Computed values

crystal  space group  case  method  remark  surface energy σ [J/m2]
Ca2FeReO6  P21/c  (010) surface, 5.5 Å film  r2SCAN  doubtful: it includes the strain energy of another functional's geometry  1.2